compound  system  theory  remark  E(+1/0) − EV, with EV of amorphous Al₂O₃ [eV]
near-interface Si_Al in an a-Al₂O₃/a-SiO₂ stack  0.1 Å into the amorphous Al2O3 from interface 2, at a site bonded to 4 O  TASK  one site in one model; a metastable level in HSE06; the same calculation in HSE06 missed its lab check  5.10